HSE06 gives interstitial Os in diamond cubic Si in Fd-3m (charge -1, spin 1/2, about D2d symmetry, nucleus: Si with 4 Si at 2.35 to 2.38 Å and 1 Os at 2.70 Å, 2.7 Å from the atom with the most spin, mean of 4 alike) a ∫(ρ↑ − ρ↓) dV over the atom's Voronoi cell of 0.008 electrons, a local s-channel spin population (PAW-sphere projection) of -0.001 electrons, a net p-electron spin within the atom's projector augmented-wave sphere of -0.007 electrons and a d-orbital spin population in the atom's PAW sphere of 0.006 electrons.
optB88-vdW//r²SCAN+rVV10 predicts that bis(ethylcyclopentadienyl)ruthenium adsorbed on a-Si$_2$N$_2$O with mixed termination (1.7 NH$_2$ + 3.4 OH + 3.4 NH per nm²) (1.18 nm² of surface per supercell) (remark: not checked against measurements; one patch of a glass that a learned potential made; the slab has a lower form) has a molecular adsorption energy, E(surface + molecule) − E(surface) − E(molecule) of -1.14 eV.
transition-state theory on r²SCAN+rVV10 predicts that C6H6 adsorbed on bare ruthenium(0001) (1.01 nm² of surface per supercell) has an activation energy for molecular desorption from the Arrhenius equation at 250 °C of 2.77 eV, a log10 of the attempt frequency for molecular desorption in s⁻¹ at 250 °C of 16.9, a log10 of the rate coefficient for molecular desorption in s⁻¹ at 150 °C of -16.2, a log10 of the rate coefficient for molecular desorption in s⁻¹ at 250 °C of -9.8, a log10 of the rate coefficient for molecular desorption in s⁻¹ at 350 °C of -5.6 and a log10 of the rate coefficient for molecular desorption in s⁻¹ at 450 °C of -2.5.
r²SCAN+rVV10 gives wurtzite AlN with Sc on 27.1% of the cation sites (stress-free, one quasi-random Al35Sc13N48 cell) a Bader charge of Al (average) of 2.50 e, a Bader charge of Sc (average) of 1.88 e and a Bader charge of N (average) of -2.33 e.
LAK ΔSCF on r²SCAN geometries predicts that an In atom (neighbours O at 2.17, 2.19, 2.23, 2.25 and 2.35 Å; H at 1.82 Å; nearest metal Zn at 3.08 Å; 1.82 Å from the defect) at an O vacancy holding two H (charge 0; as two H on metals; the missing O was bonded to 2 In and 1 Zn; nearest metals In at 2.1 Å, In at 2.1 Å, Zn at 2.2 Å, In at 3.2 Å and Zn at 3.2 Å) in In-Ga-Zn oxide (amorphous, 5:1:3 metal atomic ratio) (remark: not checked against measurements; a learned potential made the glass) has a core-electron binding energy shift ΔCEBE of In 3d from the In mean in the defect-free film of 0.06 eV.
HSE06 on r²SCAN+rVV10 geometries gives rutile TiO2 with 1 Mg for Ti and 2 Sb for Ti in 8 formula units (lowest arrangement found, stress-free, space group Imm2) (remark: not checked against measurements) a calculated E$_g$ of 3.67 eV.
r²SCAN predicts that a freestanding 0.63-nm-thick (100)-oriented thin film of molybdenum in Im$\bar{3}$m (4 atomic planes, ordered array of 10.1 N adatoms per nm² on the upper surface) (remark: magnetic here, unlike the bulk, perhaps spuriously; functionals differ widely on its moments) has a maximum atomic magnetic moment of 1.11 μ_B, a lowest site magnetic moment (largest moment taken as positive) of -0.46 μ_B and a sum of local magnetic moments per 5-atom cell of 0.70 μ_B.
r²SCAN predicts that substitutional Sn on the Ga site at the (10$\bar{1}$0) IDB* in gallium nitride in P6$_3$mc (charge state +1) has a Q$_{Bader}$(Sn), site nearest the fault plane of 2.05 e, a shortest interatomic distance from Sn at the site adjacent to the fault plane (closest site) of 2.028 angstrom, a QTAIM charge of Sn at a site remote from the fault of 2.05 e and a shortest bond length of Sn in the bulk-like region away from the fault of 2.042 angstrom.
r²SCAN+rVV10//rev-vdW-DF2 predicts that the reaction Pt(acac)* + H* → Pt* + Hacac* on Pt(111) (Hacac: acetylacetone (enol), acac: acetylacetonate) (remark: this method puts whole depositions too far uphill) has a Δ$_r$E for separately adsorbed species of 0.17 eV.
r²SCAN-D4//ωB97X-D3(BJ) predicts that the gas-phase protolysis Ru(dmpd)2 + HCl → Ru(dmpd)Cl + Hdmpd (Hdmpd: 2,4-dimethyl-1,3-pentadiene, dmpd: 2,4-dimethylpentadienyl) (remark: the same calculation in ωB97M-V missed its lab check on transition metals' reaction enthalpies) has an enthalpy of reaction at 298 K of 70.6 kJ mol⁻¹.
r²SCAN gives the P21/c monoclinic phase of ZrO$_2$ with Gd dopants at 18.8% of cation sites and charge-neutralizing O vacancies at 4.69% of sites (no applied stress, one SQS realization with cell contents Zr$_{26}$Gd$_6$O$_{61}$) (remark: not checked against measurements) a shortest pseudocubic lattice parameter of 5.234 angstrom, a b$_{pc}$ (a$_{pc}$ ≤ b$_{pc}$ ≤ c$_{pc}$) of 5.257 angstrom and a largest of the three pseudocubic cell lengths of 5.374 angstrom.
rev-vdW-DF2//r²SCAN+rVV10 predicts that the reaction Cl* + H* → HCl(g) (recombinative desorption) at the two atoms of one dimer (Ge-Cl and Ge-H) on otherwise Cl-covered Si(001) with a (2×1) reconstruction (slab model with a 2.36 nm² lateral cell) (remark: r2SCAN+rVV10 missed its lab check on barriers) has a forward reaction barrier, E$_a$,fwd of 1.47 eV, a reverse activation barrier measured from the adsorbed final state of 0.13 eV and an overall activation energy, largest rise from any state to a later one, with desorption included of 1.75 eV.